DFT-r2SCAN gives the bcc-Mo Σ11[11̄0](332) STGB with Zn impurities (substitutional at Mo site, 1.07 solute atoms/nm²) a minimum Zn–Mo separation of 2.54 Å, a Bader charge on the zinc solute of -0.39 e and an extra boundary-normal displacement of the grains compared with the clean boundary (positive = expansion) of -0.03 Å.